DFT results

## (001)-oriented Ge1 Se3 Si1 surface [C2/m]
r2SCAN+rVV10 results
ionization potential (IP): 5.20 eV

## HgCdPCl [Pmma], (001) surface
r2SCAN+rVV10 results
ionization potential (IP): 6.03 eV

## scheelite-type PbWO4 [I41/a], (101) surface
r2SCAN meta-GGA results
ionization potential (IP): 6.24 eV

## kyanite (Al2SiO5), (001)-oriented surface
r2SCAN+rVV10 results
ionization potential (IP): 7.46 eV

## Rb3GaO3 [C2/m], (11-1) surface
r2SCAN meta-GGA results
ionization potential (IP): 2.97 eV

## Si2(CN2)N2 [Pba2], (100) surface
r2SCAN+rVV10 results
ionization potential (IP): 6.86 eV

## (110)-oriented Ca1 Ge1 O5 Zr1 surface [P-1]
r2SCAN meta-GGA results
ionization potential (IP): 6.77 eV

## Dy2Se2S [Pnma], (100) surface
r2SCAN+rVV10 results
remark: 4f levels left out
ionization potential (IP): 6.25 eV

## aluminum sulfide Al2S3 [R-3c], (0001)-oriented surface
r2SCAN meta-GGA results
ionization potential (IP): 7.31 eV

## Ge4SeS3 [P-1], (001) surface
r2SCAN+rVV10 results
ionization potential (IP): 5.06 eV

## calcium gadolinium oxide CaGd4O7 [P-1], (01-1)-oriented surface
r2SCAN meta-GGA results
ionization potential (IP): 5.64 eV

## K3AlO3 [C2/m], (11-1) surface
r2SCAN meta-GGA results
ionization potential (IP): 3.12 eV

## yttrium copper telluride YCuTe2 [P2/m], (100)-oriented surface
r2SCAN+rVV10 results
ionization potential (IP): 5.03 eV

## Ca3GeO [Pnma], (001) surface
r2SCAN meta-GGA results
ionization potential (IP): 1.94 eV

## (0001)-oriented Al1 Se3 Si1 surface [R-3]
r2SCAN meta-GGA results
ionization potential (IP): 6.16 eV

## (11-20)-oriented Al1 As1 Te1 Zn1 surface [R3m]
r2SCAN+rVV10 results
ionization potential (IP): 5.44 eV

## LiNd2OsO6 [P21/c], (011) surface
r2SCAN meta-GGA results
remark: 4f levels left out
ionization potential (IP): 3.64 eV

## magnesium cadmium oxide Mg2CdO3 [Immm], (001)-oriented surface
r2SCAN+rVV10 results
ionization potential (IP): 5.00 eV

## LiCl [P63mc], (10-10) surface
r2SCAN+rVV10 results
ionization potential (IP): 7.76 eV

## (0001)-oriented Bi2 Ge2 Se5 surface [P-3m1]
r2SCAN meta-GGA results
ionization potential (IP): 5.62 eV

## calcium bismuth fluoride Ca2BiF [Cmcm], (130)-oriented surface
r2SCAN meta-GGA results
ionization potential (IP): 4.10 eV

## magnesium tungsten oxide Mg3WO6 [P21/c], (10-1)-oriented surface
r2SCAN meta-GGA results
ionization potential (IP): 7.71 eV

## barium nickel tungsten oxide Ba2NiWO6 [Fm-3m], (111)-oriented surface
r2SCAN+U results
ionization potential (IP): 4.62 eV

## eulytine (Bi4Si3O12), (110)-oriented surface
r2SCAN meta-GGA results
ionization potential (IP): 6.50 eV